Simulation summary

## gaseous Pt(SiH3)2(CH3)2(cod), cod: 1,5-cyclooctadiene
ωB97X-D3(BJ) results
μ: 4.79 D

## gaseous PCl2Br, name: bromodichlorophosphine
ωB97M-V without VV10//ωB97X-D3(BJ) results
dipole moment μ: 0.54 D
mean static electronic polarizability volume α′: 11.5 Å^3

## neutral Kr atom interacting with a neutral Bi atom in vacuum, positive sign corresponds to δ+ on Bi, lowest electronic state obtained
scalar-relativistic r²SCAN results
dipole moment with the atoms 0.8 Å apart: -3.72 D
dipole moment with the atoms 0.9 Å apart: -3.38 D
dipole moment with the atoms 1 Å apart: -3.36 D
dipole moment with the atoms 1.1 Å apart: -3.59 D
dipole moment with the atoms 1.2 Å apart: -3.92 D
dipole moment with the atoms 1.3 Å apart: -4.24 D

## gaseous GeEt4
PBE0-D3(BJ) results
μ: 0.00 D
energy of the highest occupied molecular orbital: -7.40 eV
calculated frontier orbital energy gap: 7.16 eV
zero-point vibrational energy (ZPVE): 687.2 kJ mol⁻¹
S° at T = 298 K: 489 J/(mol K)
harmonic frequency of the mode with the highest IR intensity: 3035 cm^-1

## gaseous PCl2(NMe2)
PBE0-D3(BJ) results
μ: 3.25 D
energy of the highest occupied molecular orbital: -7.46 eV
calculated frontier orbital energy gap: 6.64 eV
zero-point vibrational energy (ZPVE): 227.5 kJ mol⁻¹
S° at T = 298 K: 384 J/(mol K)
harmonic frequency of the mode with the highest IR intensity: 461 cm^-1

## neutral Ca atom interacting with a neutral Cd atom in vacuum, positive sign corresponds to δ+ on Cd, lowest electronic state obtained
scalar-relativistic r²SCAN results
dipole moment with the atoms 1.2 Å apart: -6.30 D
dipole moment with the atoms 1.3 Å apart: -6.77 D
dipole moment with the atoms 1.4 Å apart: -7.07 D
dipole moment with the atoms 1.5 Å apart: -7.24 D
dipole moment with the atoms 1.6 Å apart: -7.36 D
dipole moment with the atoms 1.8 Å apart: -1.78 D

## gaseous VCl4, name: vanadium tetrachloride
ωB97M-V without VV10//ωB97X-D3(BJ) results
dipole moment μ: 0.00 D

## gaseous Sb(NMe2)3
PBE0-D3(BJ) results
μ: 0.26 D
energy of the highest occupied molecular orbital: -5.73 eV
calculated frontier orbital energy gap: 5.36 eV
zero-point vibrational energy (ZPVE): 644.0 kJ mol⁻¹
S° at T = 298 K: 510 J/(mol K)
harmonic frequency of the mode with the highest IR intensity: 2955 cm^-1